Simulation summary

Within r2SCAN meta-GGA, Y2ScAs2 in P4/mbm is found to have an ε<sub>1</sub> at 633 nm of 8.5 and an imaginary permittivity ε″ at 633 nm of 13. SrLaIn<sub>6</sub> in Pmm2, no. 25 was studied in r2SCAN meta-GGA, where its ε<sub>1</sub> at 633 nm equals -6.6 and its imaginary permittivity ε″ at 633 nm equals 24. Within r2SCAN meta-GGA, Cs<sub>2</sub>Mg<sub>5</sub>Sn<sub>3</sub> in I4/mmm, no. 139 is found to have an ε<sub>1</sub> at 633 nm of 16 and an imaginary permittivity ε″ at 633 nm of 23. Within r2SCAN meta-GGA, HfRhAuZn in I-4m2, no. 119 is found to have an ε<sub>1</sub> at 633 nm of 6.8 and an imaginary permittivity ε″ at 633 nm of 27. Within r2SCAN meta-GGA, Sc<sub>5</sub>Ru<sub>4</sub>Pt in P4/mmm, no. 123 is found to have an ε<sub>1</sub> at 633 nm of 1.6 and an imaginary permittivity ε″ at 633 nm of 11. Within r2SCAN meta-GGA, Y<sub>3</sub>SeS<sub>2</sub> in P-3m1, no. 164 is found to have an ε<sub>1</sub> at 633 nm of -6.9 and an imaginary permittivity ε″ at 633 nm of 2.3. Within r2SCAN meta-GGA, Sr2Ta5O9 in P4/mmm is found to have an ε<sub>1</sub> at 633 nm of 0.77 and an imaginary permittivity ε″ at 633 nm of 7.2. Within r2SCAN meta-GGA, CuTiS<sub>3</sub> in Pnma, no. 62 is found to have an ε<sub>1</sub> at 633 nm of 8.8 and an imaginary permittivity ε″ at 633 nm of 8.0. Within r2SCAN meta-GGA, ZrNi<sub>6</sub>Al in P4/mmm, no. 123 is found to have an ε<sub>1</sub> at 633 nm of -7.6 and an imaginary permittivity ε″ at 633 nm of 36. Within r2SCAN meta-GGA, ScWSi in Pnma, no. 62 is found to have an ε<sub>1</sub> at 633 nm of 8.3 and an imaginary permittivity ε″ at 633 nm of 19. Within r2SCAN meta-GGA, ScZrCoRh in F-43m is found to have an ε<sub>1</sub> at 633 nm of 2.6 and an imaginary permittivity ε″ at 633 nm of 21. Y4Ni3C5 in C2/m was studied in r2SCAN meta-GGA, where its ε<sub>1</sub> at 633 nm equals 0.15 and its imaginary permittivity ε″ at 633 nm equals 9.9. Ti2Ta3Nb2 in C2/m was studied in r2SCAN meta-GGA, where its ε<sub>1</sub> at 633 nm equals -4.7 and its imaginary permittivity ε″ at 633 nm equals 11. Ca<sub>2</sub>NiRhZn in Imm2, no. 44 was studied in r2SCAN meta-GGA, where its ε<sub>1</sub> at 633 nm equals -2.0 and its imaginary permittivity ε″ at 633 nm equals 14. YScPt in P-62m, no. 189 was studied in r2SCAN meta-GGA, where its ε<sub>1</sub> at 633 nm equals -0.02 and its imaginary permittivity ε″ at 633 nm equals 14. Within r2SCAN+rVV10, SrPt<sub>3</sub>Bi<sub>3</sub> in P6<sub>3</sub>/m, no. 176 is found to have an ε<sub>1</sub> at 633 nm of 2.2 and an imaginary permittivity ε″ at 633 nm of 19.